Computed values

ZnCoS2 [Pmc2_1, #26] was studied in r2SCAN meta-GGA, where its formation enthalpy equals -0.7 eV/atom.

The (001) surface of Li2MgGa [P4/nmm, #129] was studied in r2SCAN meta-GGA, where its γ_surf equals 0.8 J m⁻².

The (0001) surface of Ba2SrIr2O9 [P6_3/mmc, #194] was studied in r2SCAN meta-GGA, where its IP equals 4.7 eV.

Within r2SCAN+rVV10, SrSn3S4 [R3] is found to have a computed electronic band gap of 1.4 eV.

Within DFT (PBEsol), NiAs-type ScTe is found to have a cell volume per atom of 25 Å³ per atom.

Within a fit to the RPA's screening (on r2SCAN's bands), Mg5Ga6O14 [C2/m, #12] is found to have a range-separation parameter of the model dielectric function of 1.44 Å⁻¹.

The (100) surface of Pd3PtAl4 [I4/mmm] was studied in r2SCAN meta-GGA, where its work function equals 4.8 eV.

Within r2SCAN meta-GGA, Bi2TiNbO7 [C2, #5] (remark: the magnetic order is undecided) is found to have a highest magnetic moment on any atom of 0.38 Bohr magnetons, a μ0M of 0.08 T, a Fermi-level spin polarization magnitude of 100 % and a ferromagnetic stabilization energy relative to the lowest competing magnetic order of 3 meV per magnetic atom.

MgAu2O4 [I41] (species: H2) was studied in r2SCAN meta-GGA, where its −ΔE_rxn for H2 uptake equals 3.06 eV per molecule and its first-step H2 uptake by mass equals 0.21 %.

Cu2HgSnSe2S2 [C2] was studied in r2SCAN meta-GGA, where its visible light transmittance of a film 10 nm thick equals 56 %, its −Re(ε)/Im(ε) at a wavelength of 633 nm equals 0.00, its reflectance R at λ = 633 nm equals 28 %, its absolute reflectance anisotropy between polarizations at 633 nm equals 6 points and its CIELAB a* − b* equals -4.0.

Within r2SCAN meta-GGA, BaAcC4 [C2/m, #12] is found to have a computed electronic band gap of 0.0 eV.

Within a photodiode's simulation (drift-diffusion, with G0W0's gap and AMSET on r2SCAN's bands), cubic K2Sn2O3 (wavelength: 580, thickness: 600, diameter: 10, bias: 0.5, gap: G0W0, bands: semilocal) is found to have a quantum efficiency under 580 nm illumination of 0.00 % and a bandwidth-efficiency product of 0.00 GHz.